First-principles data

According to PET-OMat-S (machine-learned potential), iron nitride (Fe2N3) [P-3m1, trigonal] has a volume per atom of 8.0 Å^3/atom.